amorphous SiO2 with 4.1 OH/nm², tetrakis(ethylmethylamido)hafnium adsorbed on a full inhibitor layer of bis(dimethylamino)dimethylsilane (bound by SiMe2(NMe2)2 + H* → SiC4H12N* + C2H7N; 2.1 per nm²), less one molecule per cell,, 1.45 nm² cell, gas at 10 Pa
functional: transition-state theory on ωB97M-V//r2SCAN+rVV10
remark: not checked against measurements; one patch of a glass that a learned potential made; the reference layer relaxed to a lower form; the slab has a lower form; with estimated vibrations
log10 θ_mol,eq (fractional, non-reactive) at 250 °C: -7.8

cubic diamond (C), substitutional strontium impurity, charge -1, 1 unpaired electron, no free-carrier scattering, 1e20 defects/cm³
functional: r2SCAN + T-matrix and Boltzmann transport
remark: this method missed its lab check on dopants that give free carriers; leaves out scattering by the defect's spin or reorientation; its structure depends on the supercell's size
average inverse phonon lifetime due to defects at 4 THz: 920 ns⁻¹
average inverse phonon lifetime due to defects at 6 THz: 110 ns⁻¹
average inverse phonon lifetime due to defects at 8 THz: 42 ns⁻¹
average inverse phonon lifetime due to defects at 12 THz: 85 ns⁻¹
average inverse phonon lifetime due to defects at 16 THz: 160 ns⁻¹
average inverse phonon lifetime due to defects at 24 THz: 150 ns⁻¹

Σ7 (321)[-111] symmetric tilt grain boundary in fcc Au, pulled along its normal at 0 K with the lateral lattice held, 44-site bicrystal 5.1 Å across at its narrowest with boundaries 12 Å apart, 450 eV cutoff
functional: DFT-r2SCAN
remark: not checked against measurements; usually a few % past an instability
ideal tensile strength (maximum normal stress): 10.3 GPa

dissociation of adsorbed SiH2 into adsorbed SiH and H on Ru(10-15)
functional: rev-vdW-DF2
stretched Si-H bond length in the TS geometry (bond breaking): 1.95 Å
imaginary frequency of the transition state (magnitude, rigid slab): 236 1/cm
Q_ads^TS (Bader, net): 0.22 e
ZPE difference between transition state and initial state: 0.00 eV

hydroxylated α-Al2O3(0001) with 15.3 bridging OH/nm², reaction O-H* + MoF6 → O-MoF5* + HF (first ligand exchange), 1.37 nm² cell
functional: rev-vdW-DF2//r2SCAN+rVV10
remark: r2SCAN+rVV10 missed its lab check on barriers
ΔE‡ (from an intermediate): 0.29 eV
ΔETS with reactants at infinite separation as reference: -0.50 eV
reverse barrier from an intermediate: 0.74 eV
overall activation energy, largest rise from any state to a later one, with desorption included: 0.65 eV

a single Rh adatom on β-Si3N4(10-10) with 4.5 NH2 and 4.5 NH per nm², unreacted with the surface
functional: rev-vdW-DF2
remark: the same calculation in r2SCAN+rVV10 missed its lab check; an atom lies within the surface
adatom adsorption energy vs. free atom, sign chosen so that positive means bound: 2.34 eV

a free-standing (100) film of 4 cation layers cut from β (C2/m) Ga2O3, indexed on a 12.2 × 3.0 × 5.8 Å cell, bare
functional: PBEsol on r2SCAN+rVV10 geometries
remark: not checked against measurements
specific surface energy (mean of both faces): 0.58 J m⁻²
energy relative to the bulk β (C2/m) phase: 161.5 meV per cation
vacuum-level difference ΔE_vac between the two sides (absolute value): 0.01 eV

a-InGaZnO4 obtained at a quenching rate of 270 K ps⁻¹, Zn atom (bonded to 5 O at 1.95 to 2.43 Å), defect-free, quenched sample 4
functional: DFT-r2SCAN
remark: such values missed their lab check; a learned potential made the glass
C_Q (e²qQ/h) of ⁶⁷Zn: -21.7 MHz
asymmetry parameter of the nuclear quadrupole interaction: 0.89

rock-salt MgO with 1 Be for Mg in 16 formula units, stress-free, space group R3m, pseudocubic axes a ≤ b ≤ c
functional: DFT-PBEsol
remark: the same calculation in r2SCAN+rVV10 missed its lab check
soft-mode frequency (E ∥ a): 374 1/cm
polar soft-mode frequency ωSM along b: 374 1/cm
soft TO mode frequency for E ∥ c: 374 1/cm
soft-mode fraction of the ionic dielectric tensor component ε_ion,aa: 0.13
soft-mode dielectric strength normalised to the sum over all polar phonons (E ∥ b): 0.13
soft-mode share of the c-axis lattice permittivity: 0.13

Zr4Al3(10-11) surface Zr vacancy (P6/mmm, Al/Zr-terminated), top atoms shifted to the lowest form found in the cut's own cell
functional: DFT-PBEsol
remark: the same calculation in r2SCAN missed its lab check on pure metals' adatoms
migration energy along [010]: 1.54 eV
effective diffusion barrier along [010], formation energy plus migration barrier, stoichiometric crystal at 300 °C: 2.37 eV

HfCl4 on fluorinated anatase TiO2(101), 5.2 terminal + 5.2 bridging F per nm², coverage 0.86 per nm², intact
functional: RPA+rSE@PBEsol//r2SCAN+rVV10
remark: not checked against measurements
adsorption energy, defined as E(adsorbate/surface) − E(surface) − E(free adsorbate): -0.64 eV

gas-phase dissociative ionization e⁻ + Ru(CO)2(PMe3) → Ru(CO)2⁺ + PMe3 + 2 e⁻
functional: PBE0-D3(BJ)//ωB97X-D3(BJ)
remark: not checked against measurements
thermochemical threshold at 0 K: 9.42 eV

gas-phase reaction GaMe2(hmds) → GaMe2 + hmds, hmds: bis(trimethylsilyl)amido
functional: CCSD(T)//PBE0-D3(BJ)
remark: not checked against measurements
bond dissociation enthalpy at 298 K: 417.4 kJ/mol

amorphous Ga-Zn-O (Ga:Zn = 2:1) containing one interstitial O2 molecule, at a site beside a void where it rests at charge 0 as a triplet O2 molecule, with O bonded to no metal, and O bonded to no metal
functional: HISS
remark: a learned potential made the glass; not checked against measurements, and a related check on crystals missed; one site in one model
effective U of the defect: -0.06 eV

Cu lattice-matched in-plane to an W(110) substrate
functional: r2SCAN+rVV10 in VASP
remark: this method missed its lab check on wetting
binding energy per atom of the first monolayer relative to free atoms (positive = bound): 4.38 eV
burial energy per atom of the first monolayer, below the substrate's top layer: 1.43 eV

bare (111) face of copper, reaction [C2H3O2]* + HfCl4 → Cl* + [C2H3O2]HfCl3* at a full inhibitor layer of acetic acid (bound by AcOH → C2H3O2* + ½ H2; 6.7 per nm²), 1.48 nm² cell
functional: r2SCAN+rVV10
q_Bader of the reacting Cu atom at the transition state: 0.17 e
q_Bader of the reacting O atom at the transition state: -1.24 e
q_Bader of the reacting Hf atom at the transition state: 2.52 e
q_Bader of the reacting Cl atom at the transition state: -0.65 e

Hf0.5Zr0.5O2:Gd (Pca2₁, 6.25% cation-site substitution, 1.56% of O sites vacant for charge balance), (001) film at +2% biaxial strain, one quasi-random Hf15Zr15Gd2O63 cell, single domain, axis 1 the long one and 3 along the polarization as counted from fluorite
functional: DFT (LDA)
remark: not checked against measurements
stiffness matrix element C44: 82 GPa
stiffness matrix element C55: 72 GPa
stiffness matrix element C66: 103 GPa

AsNb (I4_1md, #109), free-standing (001) slab, 1.18 nm thick,, 8 atomic layers, unlike faces with the top one Nb-terminated
functional: PBEsol on rescaled r2SCAN geometries
remark: this method missed its lab check on elements' work functions
average work function of the top and bottom surfaces: 4.47 eV

pristine RuAl(110), C atom (in C11H22HfN3; bonded to H and 2 C, and to Ru of the surface; one of 2 alike) of reacted HfCp(NMe2)3 (split into C11H22HfN3 (on Al and Ru) and H (on Ru)), coverage 1.00 per nm²
functional: PBEsol ΔSCF on r2SCAN+rVV10 geometries
remark: not checked against measurements; other products may be lower
core-level C 1s binding-energy shift (relative to C bonded to H, 2 C and Hf in gaseous HfCp(NMe2)3, after adding the adsorbate-free surface's work function): -1.11 eV

isolated neutral Se–Xe atom pair, lowest electronic state found, relative to the separate atoms
functional: scalar-relativistic LDA
remark: not checked against measurements
E_int at R = 2.2 Å: 0.711 eV
E_int at R = 2.4 Å: -0.023 eV
E_int at R = 2.6 Å: -0.096 eV
E_int at R = 2.8 Å: 0.017 eV
E_int at R = 3 Å: -0.142 eV
E_int at R = 3.25 Å: -0.184 eV

bare TiN(100), RuO4 adsorbed on a full inhibitor layer of isopropanol (bound by iPrOH → C3H7O* + ½ H2; 5.0 per nm²), 1.78 nm² cell, gas at 10 Pa
functional: transition-state theory on rev-vdW-DF2//r2SCAN+rVV10
remark: not checked against measurements; with estimated vibrations
log10 θ_mol,eq (fractional, non-reactive) at 250 °C: 0.0

isolated neutral Na–Fe atom pair, lowest electronic state found, head-on collision, by centre-of-mass energy
functional: scalar-relativistic MP2
remark: not checked against measurements
minimum interatomic separation R_min in a collision at 1000 eV: 0.4151 Å
minimum interatomic separation R_min in a collision at 3000 eV: 0.2696 Å

α-AlF3 (R-3c, #167), zirconium dopant on an aluminum site
functional: DFT-r2SCAN
remark: may be far off, from a poor partition
Bader charge of the Zr atom in charge state +1: 2.95 e
Bader charge of the Zr atom in charge state 0: 2.37 e
Bader charge of the Zr atom in charge state -1: 2.06 e

Ni2Si (Pnma), C migration by the interstitial mechanism
functional: r2SCAN+rVV10 on rescaled r2SCAN geometries
remark: not checked against measurements
diffusion barrier in the (100) plane without zero-point correction: 1.35 eV
diffusion barrier in the (100) plane with r2SCAN zero-point correction: 1.30 eV

substitutional N at the O site in a-InGaZnO with In:Ga:Zn = 1:3:2, charge 0, with N bonded to Zn at 1.90 Å, Ga at 1.90 Å, In at 2.21 Å
functional: DFT-r2SCAN
remark: a learned potential made the glass
Bader partial charge on that nitrogen: -1.14 e

interstitial F at the (110) twin boundary in MnP-type NiSi, one solute atom per 0.68 nm²
functional: DFT-PBEsol
remark: not checked against measurements; the fracture surfaces are metastable
change in Griffith work of interfacial separation per solute atom (Rice-Wang, negative if embrittling), solute kept at the site where cleavage finds it: -3.62 eV

gaseous AlMe2(NHMe), name: dimethyl(methylamido)aluminium
functional: ωB97M-V without VV10//ωB97X-D3(BJ)
remark: not checked against measurements
mean static electronic polarizability ⟨α⟩: 11.1 Å³

an O vacancy near the interface of amorphous Al2O3 on amorphous InGaZnO4, 2.5 Å into the amorphous InGaZnO4 from interface 2, total charge +1, reaction: H in the O vacancy → the vacancy + H on a nearby anion
functional: DFT-r2SCAN
remark: one path at one site in one model; an end point may not be fully relaxed; may include a change elsewhere in the stack; the end is hardly a minimum; more than one step, with one saddle converged; the products have a lower arrangement; not checked against measurements
reverse reaction barrier: 0.02 eV

amorphous In-Zn-O (In:Zn = 2:1) containing one interstitial O2 molecule, at a site beside a void where it rests at charge 0 as a triplet O2 molecule, with O bonded to no metal, and O bonded to In at 2.56 Å, Fermi level at the conduction band minimum, against O2 gas
functional: HISS
remark: a learned potential made the glass; not checked against measurements, and a related check on crystals missed; without dispersion; one site in one model
defect formation energy E^f[X^q] for q = 0: 1.34 eV
defect formation energy E^f[X^q] for q = -1: 0.64 eV
defect formation energy E^f[X^q] for q = -2: -0.23 eV

rutile TiO2/GeO2 (100) superlattice, 1 and 1 cation planes in turn, stress-free, space group Cmmm, the ideal rutile cell's axes, single domain at 0 K and fixed strain
functional: DFT (LDA)
remark: the same calculation in r2SCAN+rVV10 missed its lab check; undoped rutile TiO2 comes out much too soft
minimum principal static relative permittivity: 23.1
middle eigenvalue of the static dielectric tensor: 33.8
largest eigenvalue of the static dielectric tensor: 113

gas-phase dissociative electron attachment e⁻ + SH(OEt) → SH + OEt⁻
functional: ωB97M-V//ωB97X-D3(BJ)
remark: not checked against measurements
thermochemical threshold at 0 K: 0.98 eV

a 5-atom Ru cluster on monolayer MoSe2, lowest form found, unreacted with the surface
functional: r2SCAN+rVV10
remark: this method missed its lab check
island binding energy per atom with respect to well-separated adatoms (> 0 if bound): 1.30 eV
energy cost of splitting off one atom as an isolated adatom: 1.86 eV
E_f/atom, referenced to the bulk metal: 2.92 eV
mean adsorption energy per atom relative to free atoms (positive = exothermic): 3.75 eV